First-principles data

GGA-PBEsol predicts that the point defect Zn_i in β-silicon nitride (#176) (zero net charge) (remark: rough, as an atom is too loosely held to be harmonic) has a harmonic zinc–nitrogen stretch constant for the 3 closest nitrogen atoms of 1.1 eV/Å² and a harmonic zinc–silicon stretch constant for the 3 closest silicon atoms of 2.1 eV/Å².